Computed values

| Formula | Symmetry | Method | Result |
|---|---|---|---|
| Ta3B4C | R-3m | PBE | crystal density 12.80 g/cm3; formation energy ΔEcp relative to the most competing phases 21 meV atom⁻¹; E_coh 7.82 eV atom⁻¹; N(EF) 0.19 per eV per atom |
| LiZn2GaO4 | Cmcm | r2SCAN | crystal density 4.80 g/cm3; formation energy ΔEcp relative to the most competing phases 26 meV atom⁻¹; E_coh 4.24 eV atom⁻¹ |
| tetragonal Mn5B3 | I4/mcm | PBE | crystal density 7.14 g/cm3; formation energy ΔEcp relative to the most competing phases 40 meV atom⁻¹; E_coh 5.16 eV atom⁻¹; N(EF) 0.68 per eV per atom |
| double perovskite Pb2MgTeO6 | R-3 | r2SCAN | crystal density 8.61 g/cm3; formation energy ΔEcp relative to the most competing phases 2 meV atom⁻¹; E_coh 4.28 eV atom⁻¹ |